| Crystal | Symmetry | Theory | ΔEf [eV per atom] |
|---|---|---|---|
| In3B4 | Pmmm | r²SCAN | 0.36 |
| Mo2O3 | P2_1/m, no. 11 | r²SCAN | -1.74 |
| Rb2TlInO4 | I-4, no. 82 | r²SCAN | -1.38 |
| Ca2Nd2Sb2O | I4/mmm, no. 139 | r²SCAN | -1.68 |
| CaCd7Al4As4S8 | R3m, no. 160 | r²SCAN+rVV10 | -0.84 |
| VNi2Sn2 | P2_1/c, no. 14 | r²SCAN | -0.14 |
| LaCoInO5 | Pbam, no. 55 | r²SCAN+U | -1.96 |
| TiV2O6 | P4_2/mnm, no. 136 | r²SCAN+U | -2.73 |
| Pt2TiGe | Imm2 | r²SCAN | -0.75 |
| WAsO4 | P2_1, no. 4 | r²SCAN+rVV10 | -1.88 |
| ZrO(C2O4) | C2/c, no. 15 | HSE06+D3 | -2.00 |
| Cu3CdAs4 | I-42m | r²SCAN+rVV10 | 0.24 |
| EuTa2S6 | P21/c | r²SCAN | -1.41 |
| RbBeSb | P-6m2, no. 187 | r²SCAN | -0.33 |
| Cu7O3 | P2/m, no. 10 | r²SCAN | -0.43 |
| TlMg2OsO6 | P-1, no. 2 | HSE06 | -1.58 |